When a Ge_Si center in hexagonal Ti₅Si₃ in #193 (1 in 12) is calculated with revPBE (remark: doubtful: it includes the strain energy of another functional's geometry), the energy of substitution is 0.2 eV.

We ran LAK on a Ge_In center (site 2 of 2) in trigonal In₂GaP₃ in #156 (1 in 8) (remark: doubtful: it includes the strain energy of another functional's geometry) and found that its energy of substitution is 1.7 eV.

We ran PET-MAD-S 1.6 (machine-learned potential) on an I_Te center in 1T-TiTe₂ in #164 (1 in 18) (remark: doubtful: it includes the strain energy of another functional's geometry) and found that its energy of substitution is -0.4 eV.

We ran PBE+D3(BJ) on a P_Se center (site 1 of 3) in trigonal SnPt₂Se₆ in #164 (1 in 24) and found that its energy of substitution is 0.4 eV.

We ran PET-MAD-S 1.6+D3(BJ) (machine-learned potential) on an As_P center in tetragonal ordered GaSb₀.₅P₀.₅ in #115 (1 in 8) and found that its energy of substitution is 0.0 eV.

When a S_As center (site 1 of 3) in monoclinic Nb₆As₅P in #5 (1 in 15) is calculated with MACE-MPA-0 (machine-learned potential), the energy of substitution is -0.1 eV.

When a Ge_P center in trigonal Al₂NP in #156 (1 in 9) is calculated with SCAN (remark: doubtful: it includes the strain energy of another functional's geometry), the energy of substitution is 2.5 eV.

We ran r2SCAN on a Sn_Ga center in tetragonal InGa₂N₃ in #119 (under +2% of biaxial strain in the (001) plane (on the ordered crystal's own axes), 1 in 10) (remark: doubtful: it includes the strain energy of another functional's geometry) and found that its energy of substitution is 2.1 eV.

We ran PBEsol on Sb substituting for Si (site 2 of 2) in alpha-Si3N4 in P31c (1 in 12) and found that its energy of substitution is 6.6 eV.

We ran PBE on a Si_As center in rhombohedral KCu₄As₂ in #166 (1 in 8) and found that its energy of substitution is 0.7 eV.

When an Al_Cd center in rhombohedral ordered Mg₀.₅Cd₀.₅SnO₃ in #146 (1 in 4) is calculated with PBE (remark: doubtful: it includes the strain energy of another functional's geometry), the energy of substitution is -2.6 eV.

We ran rSCAN on a Ca_Cd center in brucite-type CdH₂O₂ (1 in 9) (remark: doubtful: it includes the strain energy of another functional's geometry) and found that its energy of substitution is -4.4 eV.

We ran PET-MAD-S 1.6 (machine-learned potential) on a Zn_Al center (site 2 of 4) in tetragonal Ag₂CuAl₉ in #123 (1 in 36) and found that its energy of substitution is 0.0 eV.

When an As_C center (site 1 of 2) in trigonal CSi₃ in #156 (1 in 8) is calculated with LDA (remark: doubtful: it includes the strain energy of another functional's geometry), the energy of substitution is 0.2 eV.

When Nb substituting for Ta in ferroelectric LiTaO3 in R3c (1 in 8) is calculated with LDA (remark: doubtful: it includes the strain energy of another functional's geometry), the energy of substitution is 0.8 eV.

We ran MACE-MPA-0 (machine-learned potential) on an O_N center (site 4 of 8) in monoclinic Ge₂SiN₄ in #6 (1 in 16) and found that its energy of substitution is -1.9 eV.

We ran PBE on a Ge_Si center in rhombohedral ZnSiSb₂ in #160 (1 in 13) (remark: doubtful: it includes the strain energy of another functional's geometry) and found that its energy of substitution is -0.3 eV.

When a Li_Mg center in rhombohedral ordered Mg₀.₅Cd₀.₅Sc₂Al in #166 (1 in 4) is calculated with LDA, the energy of substitution is 0.2 eV.

We ran PBEsol on an Au_Ag center (next to 12 Ag) in tetragonal Ag₃Al₄ in #139 (1 in 15) and found that its energy of substitution is -0.2 eV.

We ran SevenNet-l3i5 (machine-learned potential) on a Se_Cl center (next to 3 Ca and 3 Sr) in rhombohedral ordered Ba₀.₅Sr₀.₅CaNCl in #160 (1 in 8) and found that its energy of substitution is 1.1 eV.

We ran PBEsol on Sb substituting for Zn (next to 1 Se and 3 Te) in Zn2SeTe in R3m (1 in 14) and found that its energy of substitution is 2.9 eV.

We ran PBEsol on a Sb_Si center (next to 1 C) in trigonal Si₃CGe₂ in #156 (1 in 12) and found that its energy of substitution is 1.7 eV.

We ran WC on a B_Si center (site 3 of 4) in monoclinic SiC in #8 (1 in 16) (remark: doubtful: it includes the strain energy of another functional's geometry) and found that its energy of substitution is 1.6 eV.

We ran WC on a Si_As center in tetragonal Pt₅CdAs in #123 (1 in 4) (remark: doubtful: it includes the strain energy of another functional's geometry) and found that its energy of substitution is -1.5 eV.

We ran MS2 on As substituting for Si (site 5 of 7) in Ge3Si7 in Cm (1 in 21) (remark: doubtful: it includes the strain energy of another functional's geometry) and found that its energy of substitution is 0.7 eV.

When a Ga_Cd center in cubic ordered Cd₀.₂₅Zn₀.₇₅Se in #215 (1 in 4) is calculated with SevenNet-l3i5 (machine-learned potential), the energy of substitution is -0.1 eV.

When a P_S center (next to 1 Sn and 2 Zr) in orthorhombic ZrSnS₄ in #74 (1 in 16) is calculated with LDA, the energy of substitution is 2.3 eV.

We ran PET-OMat-S (machine-learned potential) on a Pb_In center (site 1 of 3) in cubic Au₄In₇Sn in #215 (1 in 14) and found that its energy of substitution is 0.4 eV.

We ran PBE on a Nb_Ge center (5-fold site) in monoclinic GeO₂ in #12 (1 in 12) and found that its energy of substitution is -3.0 eV.

When N substituting for O (next to 1 Ir) in Ba2IrO4 in I4/mmm (1 in 20) is calculated with SevenNet-0 (machine-learned potential), the energy of substitution is 3.8 eV.

We ran PBE on a Pb_Al center (site 1 of 4) in monoclinic TaTiAl₈ in #10 (1 in 32) and found that its energy of substitution is 1.4 eV.

We ran r2SCAN on an I_Te center (next to 1 Cd and 3 Hg) in trigonal HgCd₂STe₂ in #156 (1 in 8) (remark: doubtful) and found that its energy of substitution is 0.2 eV.